First-principles data

formula	space group	system	method	work function [eV]
Cu2Sn3 intermetallic	-	thin film exposing the (0001) face, about 8 Å thick, with Ni for the outermost Cu	DFT-r2SCAN	4.04
tetragonal Ca4Mg intermetallic	I4/m	(101) facet, 11.1 Å film	DFT-r2SCAN	2.73
hexagonal Mg5Zn intermetallic	P-6m2	(11-20) facet, 6.3 Å film	DFT-PBEsol	3.36
MoNi2 intermetallic	-	thin film exposing the (001) face, about 8 Å thick ({0001} on the underlying hexagonal axes), with Cu for the outermost Ni	DFT-r2SCAN	4.82
monoclinic Zr3Zn4In2 intermetallic	C2/m	(110) facet, 7.9 Å film	DFT-HSE06	4.21
hexagonal TaCo3 intermetallic	P63/mmc	(0001) facet, 8.2 Å film	DFT-r2SCAN	4.82
Heusler ScCu2Ga	Fm-3m	(110) facet, 10.8 Å film	HISS	3.97
tetragonal Ba2LaRh intermetallic	P4/nmm	(100) facet, 12.3 Å film	DFT-HSE06	2.36
monoclinic Ti3V2N4 (titanium vanadium nitride)	C2/m	(110) facet, 11.1 Å film	vdW-DF3-opt1	4.06
tetragonal ordered W0.5Mo0.5	P4/nmm	(100) facet, 8.9 Å film	r2SCAN+SOC	4.76
MgZr2Mo	P4/mmm	(110) surface, 4.8 Å film	DFT-PBEsol	3.96
HfTiTe4	P2/m	sheet, 2 layers	rVV10	4.99